According to HSE06 + spin-orbit coupling, electrons as charge carriers in thallium tantalum selenide (I$\bar{4}$3m) has a Seebeck coefficient S at T = 300 K and doping concentration 1e+18 cm⁻³ of -521 uV/K, a Seebeck coefficient S at T = 300 K and doping concentration 1e+19 cm⁻³ of -325 uV/K, a Seebeck coefficient S at T = 300 K and doping concentration 1e+20 cm⁻³ of -148 uV/K and a Seebeck coefficient S at T = 300 K and doping concentration 1e+21 cm⁻³ of -79 uV/K.

According to r2SCAN + spin-orbit coupling, electrons as charge carriers in Ba$_2$Cu$_2$O$_3$ (C2/m) has a Seebeck coefficient S at T = 300 K and doping concentration 1e+18 cm⁻³ of -505 uV/K, a Seebeck coefficient S at T = 300 K and doping concentration 1e+19 cm⁻³ of -310 uV/K, a Seebeck coefficient S at T = 300 K and doping concentration 1e+20 cm⁻³ of -137 uV/K and a Seebeck coefficient S at T = 300 K and doping concentration 1e+21 cm⁻³ of -79 uV/K.

At the r2SCAN + spin-orbit coupling level, p-type carriers in Ta$_4$Ir$_5$Sb$_5$ (I$\bar{4}$) (remark: The undoped crystal's own electrons and holes change the coefficient by 10 μV/K or more up to 10¹⁸ per cm³ at 900 K, and the second set's often at heavier doping and lower temperature too. Those values hang on the gap, and on giving electrons and holes the same relaxation time. HSE06 gives these bands a gap of 1.53 eV) shows a Seebeck coefficient S at T = 300 K and doping concentration 1e+18 cm⁻³ of 621 uV/K, a Seebeck coefficient S at T = 300 K and doping concentration 1e+19 cm⁻³ of 423 uV/K, a Seebeck coefficient S at T = 300 K and doping concentration 1e+20 cm⁻³ of 230 uV/K and a Seebeck coefficient S at T = 300 K and doping concentration 1e+21 cm⁻³ of 66 uV/K.

According to r2SCAN + spin-orbit coupling, holes in BiTa3O9 (P21/m) has a Seebeck coefficient S at T = 300 K and doping concentration 1e+18 cm⁻³ of 655 uV/K, a Seebeck coefficient S at T = 300 K and doping concentration 1e+19 cm⁻³ of 457 uV/K, a Seebeck coefficient S at T = 300 K and doping concentration 1e+20 cm⁻³ of 262 uV/K and a Seebeck coefficient S at T = 300 K and doping concentration 1e+21 cm⁻³ of 94 uV/K.

At the r2SCAN + spin-orbit coupling level, p-type carriers in BiRuTe (P2$_1$/c) (remark: The undoped crystal's own electrons and holes change the coefficient by 10 μV/K or more up to 10¹⁹ per cm³ at 600 K and up to 10²⁰ at 900 K, and the second set's often at heavier doping and lower temperature too. Those values, of which some even have their sign reversed, hang on the gap, and on giving electrons and holes the same relaxation time. r2SCAN usually makes a gap too narrow. HSE06 gives these bands a gap of 0.76 eV) shows a Seebeck coefficient S at T = 300 K and doping concentration 1e+18 cm⁻³ of 493 uV/K, a Seebeck coefficient S at T = 300 K and doping concentration 1e+19 cm⁻³ of 299 uV/K, a Seebeck coefficient S at T = 300 K and doping concentration 1e+20 cm⁻³ of 138 uV/K and a Seebeck coefficient S at T = 300 K and doping concentration 1e+21 cm⁻³ of 62 uV/K.

At the r2SCAN + spin-orbit coupling level, p-type carriers in ordered BeSnAs$_{0.5}$P$_{1.5}$ (C2) (remark: The undoped crystal's own electrons and holes change the coefficient by 10 μV/K or more up to 10¹⁸ per cm³ at 900 K, and the second set's often at heavier doping and lower temperature too. Those values hang on the gap, and on giving electrons and holes the same relaxation time. r2SCAN usually makes a gap too narrow. HSE06 gives these bands a gap of 1.44 eV) shows a Seebeck coefficient S at T = 300 K and doping concentration 1e+18 cm⁻³ of 390 uV/K, a Seebeck coefficient S at T = 300 K and doping concentration 1e+19 cm⁻³ of 213 uV/K, a Seebeck coefficient S at T = 300 K and doping concentration 1e+20 cm⁻³ of 101 uV/K and a Seebeck coefficient S at T = 300 K and doping concentration 1e+21 cm⁻³ of 40 uV/K.

According to r2SCAN + spin-orbit coupling, holes in Ag2SnSe3 (Imm2) (remark: The undoped crystal's own electrons and holes change the coefficient by 10 μV/K or more up to 10²⁰ per cm³ at 300 K, up to 10²⁰ at 600 K and up to 10²⁰ at 900 K, and the second set's often at heavier doping and lower temperature too. Those values, of which some even have their sign reversed, hang on the overlap, and on giving electrons and holes the same relaxation time. r2SCAN can close a real gap) has a Seebeck coefficient S at T = 300 K and doping concentration 1e+18 cm⁻³ of 4 uV/K, a Seebeck coefficient S at T = 300 K and doping concentration 1e+19 cm⁻³ of 32 uV/K, a Seebeck coefficient S at T = 300 K and doping concentration 1e+20 cm⁻³ of 117 uV/K and a Seebeck coefficient S at T = 300 K and doping concentration 1e+21 cm⁻³ of 21 uV/K.

At the r2SCAN + spin-orbit coupling level, electrons as charge carriers in Sr$_2$SnSeS$_3$ (Ama2) shows a Seebeck coefficient S at T = 300 K and doping concentration 1e+18 cm⁻³ of -401 uV/K, a Seebeck coefficient S at T = 300 K and doping concentration 1e+19 cm⁻³ of -212 uV/K, a Seebeck coefficient S at T = 300 K and doping concentration 1e+20 cm⁻³ of -84 uV/K and a Seebeck coefficient S at T = 300 K and doping concentration 1e+21 cm⁻³ of -56 uV/K.

According to r2SCAN + spin-orbit coupling, holes in RhGa3 (P42/mnm) (remark: The undoped crystal's own electrons and holes change the coefficient by 10 μV/K or more up to 10²¹ per cm³ at 300 K, up to 10²¹ at 600 K and up to 10²¹ at 900 K, and the second set's often at heavier doping and lower temperature too. Those values, of which some even have their sign reversed, hang on the overlap, and on giving electrons and holes the same relaxation time. HSE06 gives these bands no gap) has a Seebeck coefficient S at T = 300 K and doping concentration 1e+18 cm⁻³ of 2 uV/K, a Seebeck coefficient S at T = 300 K and doping concentration 1e+19 cm⁻³ of 2 uV/K, a Seebeck coefficient S at T = 300 K and doping concentration 1e+20 cm⁻³ of 5 uV/K and a Seebeck coefficient S at T = 300 K and doping concentration 1e+21 cm⁻³ of 18 uV/K.

According to HSE06 + spin-orbit coupling, electrons as charge carriers in calcite calcium carbonate has a Seebeck coefficient S at T = 300 K and doping concentration 1e+18 cm⁻³ of -623 uV/K, a Seebeck coefficient S at T = 300 K and doping concentration 1e+19 cm⁻³ of -426 uV/K, a Seebeck coefficient S at T = 300 K and doping concentration 1e+20 cm⁻³ of -236 uV/K and a Seebeck coefficient S at T = 300 K and doping concentration 1e+21 cm⁻³ of -101 uV/K.

According to r2SCAN+U + spin-orbit coupling, electrons in SrNiTeO6 (P312) has a Seebeck coefficient S at T = 300 K and doping concentration 1e+18 cm⁻³ of -686 uV/K, a Seebeck coefficient S at T = 300 K and doping concentration 1e+19 cm⁻³ of -488 uV/K, a Seebeck coefficient S at T = 300 K and doping concentration 1e+20 cm⁻³ of -294 uV/K and a Seebeck coefficient S at T = 300 K and doping concentration 1e+21 cm⁻³ of -128 uV/K.

According to HSE06 + spin-orbit coupling, electrons as charge carriers in copper(I) phosphate (P$\bar{3}$m1) has a Seebeck coefficient S at T = 300 K and doping concentration 1e+18 cm⁻³ of -532 uV/K, a Seebeck coefficient S at T = 300 K and doping concentration 1e+19 cm⁻³ of -336 uV/K, a Seebeck coefficient S at T = 300 K and doping concentration 1e+20 cm⁻³ of -159 uV/K and a Seebeck coefficient S at T = 300 K and doping concentration 1e+21 cm⁻³ of -31 uV/K.